r2SCAN shifted to the HSE06 gap + SOC run on PbAl2Si2O8 in C2/c finished: onset of direct absorption at 1 per μm = 5.47 eV, calculated onset above band gap = 0.06 eV, onset of direct absorption at 10 per μm = 5.64 eV, direct absorption at 589 nm = 0.00 per μm, efficiency of an ideal solar cell 0.5 μm thick by direct absorption = 0.0 %
r2SCAN + SOC run on SrSi(BO3)2 in R-3 finished: r2SCAN gap with the coupling = 6.38 eV
r2SCAN run on Ba2Pt6ZnSn in C2/m finished: electrons per atom (filled shells, Sn 5s) = 1.5, band centre from the Fermi level (filled shells, Sn 5s) = -8.08 eV, electrons per atom (filled shells, Sn 5p) = 2.9, band centre from the Fermi level (filled shells, Sn 5p) = -3.45 eV
r2SCAN run on PrNdO2(CN2) in P3m1 (remark: 4f levels left out) finished: energy above hull = 1 meV/atom, density = 5.31 g/cm³
r2SCAN run on TaNiAs2 in Pnma finished: permittivity at 633 nm (ε1) = 4.0, permittivity at 633 nm (ε2) = 18
r2SCAN+rVV10 run on AuSb3 in R-3m finished: electrons per atom (filled shells, Au 5d) = 9.6, band centre from the Fermi level (filled shells, Au 5d) = -4.97 eV, electrons per atom (filled shells, Sb 5s) = 1.8, band centre from the Fermi level (filled shells, Sb 5s) = -9.25 eV, electrons per atom (filled shells, Sb 5p) = 3.2, band centre from the Fermi level (filled shells, Sb 5p) = -3.35 eV
r2SCAN run on Y2CuGa in Fm-3m finished: volume = 22.0 Å³/atom
r2SCAN run on Sc3SnN in Pm-3m finished: electrons per atom (filled shells, N 2p) = 4.2, band centre from the Fermi level (filled shells, N 2p) = -4.75 eV
HSE06 run on TbErCu2O4 in P-3m1 (remark: 4f levels left out) finished: calculated least direct gap = 4.04 eV
r2SCAN shifted to the HSE06 gap run on Sr2InSbO6 in C2/m finished: refractive index at 589 nm (along b) = 1.94, refractive index at 589 nm (perpendicular to the bc plane) = 1.95, refractive index at 589 nm (along c) = 1.97
r2SCAN+U run on FeAlO4 in I41md finished: log moment slope with log volume = 1.40, hydrostatic bulk modulus = 179 GPa
r2SCAN run on Mg8Au2Ga in Immm finished: width of hyperbolic range = 0.00 eV, mean interband ε2 from 800 to 2500 nm = 36